crystal, space group, system, functional, remark, result, measured
P63/mmc Cd(0001) on Fm-3m MgO(100), -, -, r²SCAN+rVV10 with HSE06 band edges, this method failed a lab check: a barrier's change between two metals on one substrate, n-SBH 3.51 eV; p-SBH 3.18 eV, -
VH2(111) [Fm-3m]/Li3As(10-10) [P6_3/mmc] interface, -, -, r²SCAN+rVV10 with HSE06 band edges, this method failed a lab check: a barrier's change between two metals on one substrate, n-SBH 0.263 eV; p-SBH 0.818 eV, -
GaAs0.25Sb0.75/AlAs on In0.3Ga0.7As(110), -, -, HSE06 + spin-orbit coupling, -, conduction-band edge of AlAs above that of GaAs0.25Sb0.75 0.0673 eV; valence-band edge of GaAs0.25Sb0.75 above that of AlAs 1.37 eV; calculated E_g(GaAs0.25Sb0.75) 0.462 eV; calculated E_g(AlAs) 1.90 eV, -
Ga3Nb4Lu2C3, No. 63, "partner: Cu(111), face: (0 0 1)", "a learned potential, on a structure that it relaxed and DFT didn't", -, "interfacial work of adhesion to (111)-oriented copper, with both relaxation and energies from an ML potential rather than DFT 3.56 J/m²; wetting ratio with Cu(111) from a machine-learned potential (structure relaxed with that potential, not with DFT) 1.00", -
CaO2(001) [I4/mmm]/AuBr(001) [P4_2/ncm] interface, -, -, r²SCAN+rVV10, -, work of separation W_sep 0.246 J/m²; shortest interfacial contact distance 2.89 Å; dipole potential step across the interface -0.199 eV, -
B2 ScAl, Pm-3m, -, r²SCAN, -, volume per atom 19.1 Å³ per atom, -
"β-In0.25Al0.75GaO3/β-Al1.5In0.25Ga0.25O3 heterojunction, strained to β-AlGaO3 (010)", -, -, a dielectric-dependent hybrid + spin-orbit coupling, this method failed a lab check: barrier for holes, valence-band edge of β-In0.25Al0.75GaO3 above that of β-Al1.5In0.25Ga0.25O3 0.236 eV, -
MgO(100) [Fm-3m]/InS(010) [Pnnm] interface, -, -, r²SCAN+rVV10, -, work of separation W_sep 0.330 J/m²; shortest interfacial contact distance 2.86 Å; dipole potential step across the interface -0.208 eV, -
KZnF3(110) [Pm-3m]/BaTiO3(11-20) [R3m], -, -, r²SCAN+rVV10 with HSE06 band edges, -, valence-band edge of KZnF3 above that of BaTiO3 -1.63 eV; conduction-band edge of KZnF3 above that of BaTiO3 1.08 eV, -
KI(110) [Fm-3m]/Sc2O3(110) [Ia-3], -, -, r²SCAN+rVV10 with HSE06 band edges, -, valence-band edge of KI above that of Sc2O3 0.576 eV; conduction-band edge of KI above that of Sc2O3 -0.398 eV, -
InHfIr2, No. 139, -, r²SCAN, -, ρ_calc 16.70 g/cm³; energy above the lowest-energy combination of other phases -12 meV atom⁻¹; cohesive energy 6.51 eV atom⁻¹; total density of states (TDOS) at E_F 0.21 per eV per atom, -
CaO2H2(0001) [P-3m1]/AcOCl(001) [P4/nmm] interface, -, -, r²SCAN+rVV10, -, work of separation W_sep 0.224 J/m²; shortest interfacial contact distance 2.36 Å; dipole potential step across the interface -0.347 eV, -
Ta4CuNa3O12, No. 137, -, r²SCAN, -, lattice mismatch strain on Si(001) (best symmetry-preserving match) 0.3 %; minimum matching area on Si(001) within 2% lattice mismatch 59 Å²; misfit strain for the best simple symmetry-preserving match to Si(001) 0.3 %; strain ε at the optimal simple lattice match with Si(001) 0.3 %, -
SiO2(221), No. 224, -, r²SCAN, -, E_surf 1.39 J/m², SiO2 (phase not stated): mean surface energy 0.287 J/m² (surface free energy in vacuo)
Fm-3m CaS(100) on Im-3 IrP3(100), -, -, r²SCAN+rVV10 with HSE06 band edges, -, valence-band edge of CaS above that of IrP3 -2.52 eV; conduction-band edge of CaS above that of IrP3 0.183 eV, -
CsBr(110) [Pm-3m]/CdSe(110) [F-43m] interface, -, -, r²SCAN+rVV10, -, work of separation W_sep 0.360 J/m²; shortest interfacial contact distance 3.03 Å; dipole potential step across the interface -2.09 eV, -
"P42/mnm SnO2(101) on P63/mmc InGaO3(0001), fit 2", -, -, r²SCAN+rVV10 with HSE06 band edges, -, valence-band edge of SnO2 above that of InGaO3 -0.149 eV; conduction-band edge of SnO2 above that of InGaO3 -0.593 eV, -
single-layer Bi2Te3 supported on Pt(100), -, -, r²SCAN+rVV10, the sheet didn't stay whole, ideal work of separation (unrelaxed) 2.59 J/m²; monolayer–substrate separation 2.08 Å; work function Φ of the contact 5.81 eV; vacuum level change (sheet-covered minus bare surface) -1.16 eV, -
CoNb8Si3, No. 124, -, r²SCAN, -, calculated bandgap energy 0.00 eV, -
"P-3m1 Sc2C(0001) on P63mc GaN(11-20), fit 2", -, -, r²SCAN+rVV10, -, shortest interfacial contact distance 2.21 Å; dipole potential step across the interface -0.404 eV, -
Au(100) [Fm-3m]/Ta(100) [Im-3m] interface, -, -, r²SCAN+rVV10, -, work of separation W_sep 4.28 J/m²; shortest interfacial contact distance 2.77 Å; contact potential difference (CPD) 1.23 eV, -
Pd3Sn(100) [Pm-3m]/CaS(100) [Fm-3m] interface, -, -, r²SCAN+rVV10, this method failed a lab check: work of separation, work of separation W_sep 1.32 J/m², -
RuO2 on BeTe(110), -, -, r²SCAN with HSE06 band edges, this method failed a lab check: a barrier's change between two contacts on one III–V crystal; this method failed a lab check: a barrier's change between two nitrides or other such compounds on Si or Ge, n-SBH 2.16 eV; p-SBH 0.245 eV, -
R-3c TeO3(0001) on P42/mbc SeO2(100), -, -, r²SCAN+rVV10, -, work of separation W_sep 0.702 J/m²; shortest interfacial contact distance 1.99 Å; dipole potential step across the interface 0.0624 eV, -